{"compound": "Ca2GaAl7", "space_group": "P4mm", "method": "DFT (r2SCAN)", "bulk modulus [GPa]": 62}
{"compound": "TiCrIr2B2", "space_group": "P-62m", "method": "DFT (r2SCAN)", "bulk modulus [GPa]": 268}
{"compound": "CaSr7N3", "space_group": "P3m1", "method": "r2SCAN+rVV10", "bulk modulus [GPa]": 27}
{"compound": "Sn3Cu2", "space_group": "P63/mmc", "method": "DFT (r2SCAN)", "bulk modulus [GPa]": 78}
{"compound": "GaIrO4", "space_group": "P21/c", "method": "DFT (r2SCAN)", "bulk modulus [GPa]": 236}
{"compound": "Pd8Al2Sb", "space_group": "C2/m", "method": "DFT (r2SCAN)", "bulk modulus [GPa]": 144}
{"compound": "GaFe6", "space_group": "R-3m", "method": "DFT (r2SCAN)", "bulk modulus [GPa]": 171}
{"compound": "Cu3Mg2Sc3", "space_group": "Immm", "method": "DFT (r2SCAN)", "bulk modulus [GPa]": 72}
{"compound": "VW7", "space_group": "P4/mmm", "method": "DFT (r2SCAN)", "bulk modulus [GPa]": 305}
{"compound": "SrAs4", "space_group": "P41212", "method": "r2SCAN+rVV10", "bulk modulus [GPa]": 34}
{"compound": "ZnAuCu2", "space_group": "P4/mmm", "method": "DFT (r2SCAN)", "bulk modulus [GPa]": 149}
{"compound": "SnPdGd", "space_group": "Pnma", "method": "DFT (r2SCAN)", "bulk modulus [GPa]": 97}
{"compound": "Ag2CeK2Se4", "space_group": "C2/m", "method": "r2SCAN+rVV10", "bulk modulus [GPa]": 36}
{"compound": "AgPt4Sr2Si3", "space_group": "P-4m2", "method": "DFT (r2SCAN)", "bulk modulus [GPa]": 123}
{"compound": "ZnNi2Ti", "space_group": "Fm-3m", "method": "DFT (r2SCAN)", "bulk modulus [GPa]": 179}
{"compound": "ordered BaMg0.5Zn1.5", "space_group": "Cmcm", "method": "DFT (r2SCAN)", "bulk modulus [GPa]": 22}
{"compound": "Fe3Mo3C", "space_group": "Fd-3m", "method": "DFT (r2SCAN)", "bulk modulus [GPa]": 228}
{"compound": "WLu2O6", "space_group": "P2/c", "method": "DFT (r2SCAN)", "bulk modulus [GPa]": 180}
{"compound": "ZnCu2RhBa4", "space_group": "P-6m2", "method": "r2SCAN+rVV10", "bulk modulus [GPa]": 19}
{"compound": "In4PdNiBa2", "space_group": "Amm2", "method": "DFT (r2SCAN)", "bulk modulus [GPa]": 46}
{"compound": "MoWZn2O6", "space_group": "P21/c", "method": "r2SCAN+U", "bulk modulus [GPa]": 210}
{"compound": "InHf", "space_group": "P4/mmm", "method": "DFT (r2SCAN)", "bulk modulus [GPa]": 107}
{"compound": "Ir4RhMo5", "space_group": "P4/mmm", "method": "DFT (r2SCAN)", "bulk modulus [GPa]": 324}
{"compound": "Pt4Pd3Ta", "space_group": "I4/mmm", "method": "DFT (r2SCAN)", "bulk modulus [GPa]": 234}